DFT results

dissociation of adsorbed HCOOH into adsorbed CHOH and O on CO-precovered Ir(111) (7.8 CO per nm²), A = 1.03 nm² by RPBE//rev-vdW-DF2 (remark: the barrier may be too high, as the path starts above the reactants' lowest state; the layer rearranges into a higher form than its reference, and a lower one may exist) → energy of the transition state relative to the gas-phase reactant 2.40 eV, energy of the transition state less that on the clean surface, both relative to the gas 1.30 eV